Computed values

Crystal & Symmetry & Theory & Remark & Result \\
\hline
Sr4HfO6 & R-3c & HSE & - & aa component of the lattice thermal conductivity tensor at 300 K (phonon Boltzmann equation, DFT-HSE06) 2.23 W m-1 K-1; bb component of the lattice thermal conductivity tensor at 300 K (BTE with HSE06 force constants) 2.23 W m-1 K-1; c-axis lattice thermal conductivity at 300 K from the Boltzmann transport equation with HSE06 3.38 W m-1 K-1; HSE06 BTE mean free path Λ_50 at 50% thermal conductivity accumulation at 300 K 15.7 nm; isotopically pure mean κ_L at 300 K (HSE06, BTE) 2.61 W m-1 K-1; four-phonon scattering rate normalized to the total rate for heat-carrying phonons at 300 K (BTE at the HSE06 level) 9.8 % \\
Ni₄MgO₈ & R3̄m, No. 166 & HSE & without scattering by spins & aa component of the lattice thermal conductivity tensor at 300 K (phonon Boltzmann equation, DFT-HSE06) 41.88 W m-1 K-1; bb component of the lattice thermal conductivity tensor at 300 K (BTE with HSE06 force constants) 41.88 W m-1 K-1; c-axis lattice thermal conductivity at 300 K from the Boltzmann transport equation with HSE06 8.44 W m-1 K-1; isotopically pure mean κ_L at 300 K (HSE06, BTE) 31.86 W m-1 K-1; HSE06 lattice thermal conductivity along the most conductive direction at 300 K 41.88 W m-1 K-1 \\